Task: estimate the r2SCAN+U result for MnSnO₄ (Cmmm, orthorhombic).
Answer: theoretical density 6.15 g cm⁻³ and energy relative to competing phases 57 meV per atom

Task: estimate the DFT (r2SCAN) result for Ni₂AlSi₃ (Pn-3m, cubic).
Answer: theoretical density 4.78 g cm⁻³, energy relative to competing phases 10 meV per atom, E_coh 4.95 eV/atom and total density of states (TDOS) at E_F 0.19 per eV per atom

Q: What does r2SCAN+rVV10 give for Sr₂Pb₂TeSe₃ (I4/mmm, tetragonal)?
A: The theoretical density is 6.35 g cm⁻³, the energy relative to competing phases is 34 meV per atom and the E_coh is 4.04 eV/atom.

Task: estimate the DFT (PBEsol) result for C40 TaGe2 (P6422).
Answer: theoretical density 11.42 g cm⁻³, energy relative to competing phases -73 meV per atom and total density of states (TDOS) at E_F 0.41 per eV per atom
In the lab, it shows a density of 11.392 g/cm³ (CrSi2 type, X-ray density).

Q: What does DFT (r2SCAN) give for Ta2BC (Cmcm)?
A: The theoretical density is 14.11 g cm⁻³, the energy relative to competing phases is 46 meV per atom, the E_coh is 8.17 eV/atom and the total density of states (TDOS) at E_F is 0.32 per eV per atom.

Q: What does rev-vdW-DF2 give for Cu₂Te₃ (C2/m, monoclinic)?
A: The theoretical density is 7.29 g cm⁻³, the energy relative to competing phases is 30 meV per atom and the total density of states (TDOS) at E_F is 0.41 per eV per atom.

Task: estimate the r2SCAN+rVV10 result for AgAlTeS (I2₁2₁2₁, orthorhombic).
Answer: theoretical density 4.85 g cm⁻³, energy relative to competing phases 66 meV per atom and E_coh 3.74 eV/atom

Q: What does DFT (r2SCAN) give for Al₁₃O₂₀ (C2/m, monoclinic)?
A: The theoretical density is 3.52 g cm⁻³, the energy relative to competing phases is 55 meV per atom, the E_coh is 6.34 eV/atom and the total density of states (TDOS) at E_F is 0.13 per eV per atom.

Q: What does r2SCAN+rVV10 give for ZrCl₃ (C2/m, monoclinic)?
A: The theoretical density is 3.23 g cm⁻³, the energy relative to competing phases is 4 meV per atom and the E_coh is 4.59 eV/atom.
As measured, ZrCl3 (hexagonal) has a density of 3 g/cm³.

Q: What does r2SCAN0 give for CsAg₇Bi₈F₃₂ (P4/mmm, tetragonal) (spin polarization neglected)?
A: The theoretical density is 7.06 g cm⁻³.

Task: estimate the DFT (r2SCAN) result for BiZn2O2(PO4) (Pnma).
Answer: theoretical density 6.32 g cm⁻³, energy relative to competing phases 11 meV per atom and E_coh 4.46 eV/atom

Task: estimate the r2SCAN+rVV10 result for ordered Mg₀.₅Hg₀.₅Te (I-42d, tetragonal).
Answer: theoretical density 5.86 g cm⁻³, energy relative to competing phases 15 meV per atom and E_coh 2.47 eV/atom